formula	space group	case	functional	result
La3CuN3	P4/mmm	-	r²SCAN	density ρ 6.99 g/cm3; energy above the convex hull of competing phases 29 meV per atom; crystal binding energy relative to isolated atoms 5.58 eV/atom; density of states at the Fermi energy 0.20 per eV per atom
Bi4O7	C2221	no spin	r²SCAN	density ρ 9.21 g/cm3; crystal binding energy relative to isolated atoms 3.80 eV/atom
Hf₃BN₂	Immm, #71	dilute Au impurity	r²SCAN	Au solution energy E_sol 2.91 eV; solution energy of Au at the solubility limit 3.98 eV; misfit volume of Au 14.2 Å3
NiPrSb	P6₃/mmc, #194	-	r²SCAN	density ρ 7.69 g/cm3; energy above the convex hull of competing phases 50 meV per atom; density of states at the Fermi energy 0.45 per eV per atom